compound & system & functional & remark & log10 of the rate of crossing the barrier in s⁻¹ (from the gas at 1 Torr, per free site, 100 °C) & log10 of the rate of crossing the barrier in s⁻¹ (from the gas at 1 Torr, per free site, 200 °C) & log10 of the rate of crossing the barrier in s⁻¹ (from the gas at 1 Torr, per free site, 300 °C) & log10 of the rate of crossing the barrier in s⁻¹ (from the gas at 1 Torr, per free site, 400 °C) & log10 of the rate constant of crossing the barrier in s⁻¹ (from the adsorbed state, 100 °C) & log10 of the rate constant of crossing the barrier in s⁻¹ (from the adsorbed state, 200 °C) \\
\hline
a-SiO$_2$ at a surface coverage of 4.1 OH/nm² & reaction O-H* + SiH3Cl → O-SiH3* + HCl (first ligand exchange), 1.45 nm² supercell & transition-state theory on HSE06-D3(BJ)//r²SCAN+rVV10 with a ωB97M-V cluster correction & r2SCAN+rVV10 missed its lab check on barriers; one patch of a glass that a learned potential made & -6.4 & -4.9 & -3.8 & -3.1 & -3.8 & -0.6 \\